DFT results

Compound  Symmetry  System  Functional  Remark  Result
La2PtO4  Cmce  holes  r2SCAN + SOC  The undoped crystal's own electrons and holes change the coefficient by 10 μV/K or more up to 10¹⁸ per cm³ at 600 K and up to 10²⁰ at 900 K, and the second set's often at heavier doping and lower temperature too. Those values, of which some even have their sign reversed, hang on the gap, and on giving electrons and holes the same relaxation time. r2SCAN usually makes a gap too narrow. HSE06 gives these bands a gap of 1.76 eV  maximum PF/τ at 300 K 33 ×10¹⁰ W/(m K² s); maximum PF/τ at 600 K 52 ×10¹⁰ W/(m K² s); maximum PF/τ at 900 K 59 ×10¹⁰ W/(m K² s)
Ba2VB2O6  C2/m, No. 12  -  r2SCAN+U  -  max. phonon frequency 1324 cm-1; highest LO phonon frequency at Γ 1323 cm-1; average phonon frequency ⟨ω⟩ 449 cm-1; Debye temperature Θ_D based on the mean phonon frequency ⟨ω⟩ 862 K; width of the widest forbidden frequency range between phonon bands 246 cm-1; E_ZPE 83.6 meV atom⁻¹
RbH3P2O6  P-1, No. 2  for T = 300 K  r²SCAN  -  lattice thermal conductivity along the a axis 1.1 W/m-K; κ_lat (b axis) 1.3 W/m-K; LTC along the c-axis 0.74 W/m-K
TiCr2Na2S6  C2/m, No. 12  -  r²SCAN  -  mean on-site interatomic force constant (IFC) for Na 36 N/m; mean on-site interatomic force constant (IFC) for Cr 174 N/m; mean on-site interatomic force constant (IFC) for Ti 120 N/m; mean on-site interatomic force constant (IFC) for S 131 N/m
PdB2O4  I-42d  -  r²SCAN  signs depend on the cell's orientation  piezo coefficient d14 1.1 pC/N; piezo coefficient d36 0.9 pC/N
Ni2BiO4  Fd-3m, No. 227  -  r²SCAN  -  V/N 12 Å³/atom
CdCl2  R-3m  holes  HSE06 + SOC  -  S at carrier concentration 1e+18 cm⁻³ and T = 300 K 790 μV K⁻¹; S at carrier concentration 1e+19 cm⁻³ and T = 300 K 591 μV K⁻¹; S at carrier concentration 1e+20 cm⁻³ and T = 300 K 393 μV K⁻¹; S at carrier concentration 1e+21 cm⁻³ and T = 300 K 198 μV K⁻¹
zircon-type thulium vanadate  -  for T = 300 K  r²SCAN  -  intragrain lattice thermal conductivity along a for a grain size of 100 nm 4.8 W/m-K; b-axis lattice thermal conductivity of a single 100 nm grain 4.8 W/m-K; lattice thermal conductivity along the c axis within a single 100 nm grain 6.3 W/m-K